DFT results

Compound  Case  Method  Remark  Result
the gas-phase reaction MoO2I → MoO2 + I  -  optB88-vdW//PBE0-D3(BJ)  not checked against measurements  heat of reaction, ΔH, at 298 K 314.5 kJ/mol
gas-phase reaction NbCl4 → NbCl3 + Cl  -  PBE0-D3(BJ)  not checked against measurements  heat of reaction, ΔH, at 298 K 402.4 kJ/mol; entropy change on reaction at a temperature of 298 K and a pressure of 1 bar 142 J/(mol K)
gas-phase reaction Al(CH3CH(CH3)O)(CH3)2 + Si(NH2)(OSiH3)3 → Al(NHSi(OSiH3)3)(CH3CH(CH3)O)(CH3) + CH4  second reactant: a molecular model of an amino group on oxide; surface modeled: silicon oxynitride  ωB97M-V//ωB97X-D3(BJ)  not checked against measurements; the new group bends back onto the metal, which a surface may not allow  reaction enthalpy ΔHr (298 K) -134.8 kJ/mol; Gibbs free energy of reaction at 100 °C and 1 bar -95.3 kJ/mol; Gibbs free energy of reaction at 200 °C and 1 bar -85.0 kJ/mol; Gibbs free energy of reaction at 300 °C and 1 bar -74.6 kJ/mol; Gibbs free energy of reaction at 400 °C and 1 bar -64.3 kJ/mol
gas-phase insertion reaction of SiF₂ with TiF₄ giving Ti(SiF₃)F₃  -  PBE0-D3(BJ)//ωB97X-D3(BJ)  the same calculation in ωB97M-V missed its lab check on transition metals' reaction enthalpies  reaction enthalpy ΔHr (298 K) -85.6 kJ/mol